* MgB₂GeO₆ (R3̄): r2SCAN meta-GGA reciprocal of the direction-averaged inverse hole effective mass 1.445 m₀
* K2NaBi (P63/mmc), -3% biaxial strain in the (0001) plane: r2SCAN meta-GGA lowest ω_opt(Γ) (< 0 if imaginary) 32.86 cm-1
* VSi (Pnma): GGA-PBEsol ΔEf -0.48 eV atom⁻¹
* Ta₂NbN₃ (Amm2): r2SCAN meta-GGA density 12.73 g/cm^3, average nearest-neighbour interatomic distance 2.219 Å, a-axis lattice constant 2.882 Å, cell parameter along the b axis 2.942 Å, c 15.29 Å, avg. NN distance at the Nb site (6 neighbors) 2.240 Å
* Al₄N₂PAs (R3m): MACE-MPA-0 (machine-learned potential) mean atomic volume 15.6 A^3/atom
* Sc₃As₂ (R3̄m): r2SCAN+rVV10 mean density of states in a window of roughly ±0.2 eV centred on EF 0.793 states/eV per atom
* MoGa₂Al (I4/mmm): r2SCAN meta-GGA ΔEf -0.13 eV atom⁻¹
* Hf₃Ru₂Pt (P4/mmm), in the Hf₃Ru₂Ni lattice: r2SCAN meta-GGA mean density of states in a window of roughly ±0.2 eV centred on EF 0.613 states/eV per atom
* Si7C (Amm2), -1% biaxial strain in the (010) plane: Tersoff (force field) strain energy 2.170 meV per atom, average of the two in-plane principal stresses (tension taken as positive) -2.042 GPa
* zinc blende ZnTe, +4.5% shear, axes [110] and [001]: WC calculated Eg^dir 1.006 eV; vs expt.: unstrained ZnTe (zinc blende, F-43m): band gap 2.25 eV
* LaNi₂Ga₂ (I4/mmm): optPBE-vdW mean density of states in a window of roughly ±0.2 eV centred on EF 0.903 states/eV per atom
* Ag₂SnCdCl₆ (R3): DD-r2SCANH calculated Eg^dir 4.887 eV
* Nb4Si3GeTe4 (I-42m): optB88-vdW ΔEf -0.42 eV atom⁻¹
* aluminum monotelluride (AlTe) (Fm3̄m): DFT-LDA mean density of states in a window of roughly ±0.4 eV centred on EF 0.371 states/eV per atom
* thallium arsenic selenide (Tl₃AsSe₃) (R3m), pressure: 0.5 GPa: HSE06 hybrid DFT volume strain εV -3.241 %
* Zn2HgAsI3 (Pm), +1.6% biaxial strain in the (010) plane: PET-OMAD-S (machine-learned potential) lowest ω_opt(Γ) (< 0 if imaginary) 27.17 cm-1